r²SCAN+rVV10 predicts that the reaction O-Co(EtCp)* + H2O → O-Co(OH)* + EtCpH (co-reactant's ligand exchange; following O-H* + Co(EtCp)2 → O-Co(EtCp)* + EtCpH; the grafted Co is bonded to one O and one OH of the surface) on hydroxylated α-cristobalite SiO₂(101) with 4.9 single silanols per nm² (cell cross-section 1.63 nm² parallel to the surface) has a length of the new Co-O bond in the product of 1.83 Å.